Simulation summary

With DD-PBE0 on HSE06 geometries, we obtain for a vacancy on the nitrogen sublattice (VN) in hexagonal boron nitride (at the measured lattice, charge 0, spin 1/2, about Cs symmetry, nucleus: B with 2 N at 1.44 Å, with the most spin) an a_iso(¹¹B) of 273 MHz, a dipolar hyperfine coupling T of ¹¹B (A∥ = a_iso + 2T) of 20.3 MHz, a boron-11 quadrupole coupling constant (QCC) of 3.28 MHz and a spin-up minus spin-down electron count in the atom's Voronoi cell of 0.370 electrons.